Computed values

formula, case, functional, remark, BE(Pt 4f7/2) relative to the Fermi edge with single-line experimental calibration [eV], Pt 4f7/2 relative binding energy (substrate line set to zero) [eV]
bare Pt(111) slab, "surface Pt atom (bonded to 9 Pt, and to C of the adsorbate; 0.1 Å above the adsorbate-free surface's top heavy atom) beside the adsorbed product of the step RuCp2 → Ru(C5H5)* + C5H5*, θ = 0.94 nm⁻²", PBEsol ΔSCF on r²SCAN+rVV10 geometries, "its lab check passed, but had no case like this; the program warned about the relaxation's electronic state; the product may have lower forms", 71.40, 0.34